Simulation summary

1. SrMgZn5 in I-4m2, #119, on the lattice of SrMgAu5: r2SCAN mean NN distance 2.771 Å, average first-shell bond length around the Zn site 2.989 Å